Calculated properties

Task: estimate the HSE result for the (La$_{Hf}$ + La$_{Hf}$) complex in baddeleyite-type hafnium oxide (charge -1, spin 1/2, about C1 symmetry, nucleus: O with 2 Hf at 2.15 to 2.16 Å and 1 La at 2.54 Å, with the most spin) (remark: this charge is never the stable one).
Answer: ¹⁷O HFC principal value A$_{ii}$ (lowest in magnitude) 73.8 MHz, ¹⁷O A-tensor eigenvalue of intermediate magnitude 74.2 MHz, ¹⁷O HFC principal value A$_{ii}$ (greatest in magnitude) -292 MHz and core-polarization contribution to the ¹⁷O isotropic hyperfine coupling constant 104 MHz

Q: What does HSE give for Hf on Al's site next to a vacancy of O in alpha-Al2O3 (R-3c) (charge 0, spin 1/2, about C1 symmetry, nucleus: O with 4 Al at 1.84 to 1.98 Å, 3.15 Å from the atom with the most spin)?
A: The ¹⁷O HFC principal value A$_{ii}$ (lowest in magnitude) is -20.1 MHz, the ¹⁷O A-tensor eigenvalue of intermediate magnitude is -20.3 MHz, the ¹⁷O HFC principal value A$_{ii}$ (greatest in magnitude) is -30.4 MHz and the core-polarization contribution to the ¹⁷O isotropic hyperfine coupling constant is 2.27 MHz.

Q: What does HSE give for the Ir$_{Zr}$ defect in monoclinic zirconia (charge +1, spin 1, about C1 symmetry, nucleus: O with 1 Ir at 1.85 Å and 2 Zr at 2.18 to 2.27 Å, 1.85 Å from the atom with the most spin) (remark: the ground state is unsure)?
A: The ¹⁷O HFC principal value A$_{ii}$ (lowest in magnitude) is 13.2 MHz, the ¹⁷O A-tensor eigenvalue of intermediate magnitude is -19.9 MHz, the ¹⁷O HFC principal value A$_{ii}$ (greatest in magnitude) is -32.4 MHz and the core-polarization contribution to the ¹⁷O isotropic hyperfine coupling constant is 20.6 MHz.